With r2SCAN+rVV10, we obtain for a top Zr atom (originally bonded to 6 O) carrying 2 dmae (the surface has 2 H on its O atoms; dmae = 2-dimethylaminoethoxide) on clean m-ZrO2(-111) (1.33 nm² supercell) (remark: a state may be metastable; crowded by its periodic images) a Bader charge of the Zr atom of 2.71 e, a total Bader charge of the ligands of -1.28 e, an outward displacement of the Zr atom of 0.11 Å, a length of the Zr atom's shortest bond to the surface of 2.10 Å and a number of the Zr atom's remaining bonds to the surface of 5.

Calculations on the Be_B–V_B pair in h-BN (at the measured lattice, charge -1, spin 1/2, about C1 symmetry, nucleus: N with 1 B at 1.44 Å, 1 N at 1.59 Å and 1 Be at 1.75 Å, 2.66 Å from the atom with the most spin) with HSE yield an isotropic ¹⁴N hyperfine coupling a of 15.4 MHz, an axial ¹⁴N hyperfine coupling b (A∥ = a + 2b) of 2.02 MHz, a quadrupole coupling eQVzz/h of ¹⁴N of 7.01 MHz, a field-gradient asymmetry η of 0.02, a net spin on the atom (in its Voronoi cell) of 0.036 electrons and a net s spin on the atom (in its PAW sphere) of 0.005 electrons.

With r2SCAN+rVV10, we obtain for a surface Pt atom (bonded to 9 Pt, and to As of the adsorbate; 0.1 Å above the adsorbate-free surface's top heavy atom) beside intact adsorbed AsH3 on bare (111)-oriented platinum surface (areal coverage of 0.94 per square nanometer) (remark: at best metastable, as a reacted form is lower) a shortest bond length Pt-Pt of 2.81 Å, a longest bond length Pt-Pt of 2.84 Å and a bond length Pt-As (to the adsorbate) of 2.33 Å.

With r2SCAN+rVV10, we obtain for the removal of one surface atom as H2O(g) on HCl-adsorbed a-Al2O3 (5.4 HCl/nm², initially bare surface) (1.11 nm² supercell) (remark: not checked against measurements; a rebuilt layer, which a real surface needn't reach; an upper bound; one patch of a glass that a learned potential made) a removal energy (at the easiest site found, with any ligands taken from the surface) of 1.72 eV.